DFT results

* orthorhombic TaPtCu [#44]: r²SCAN modulus of elasticity in shear 93.1 GPa, elastic modulus (E) 247 GPa, Poisson ratio (ν) 0.33, mass density 16.5 g/cm^3, B 237 GPa, Ranganathan–Ostoja-Starzewski anisotropy index 1.2
* monoclinic Pb2MgO2Cl2 [#12]: HSE06 theoretical minimum direct energy gap 3.74 eV, theoretical E_gap with SO coupling 3.49 eV, theoretical min. direct gap (incl. SOC) 3.58 eV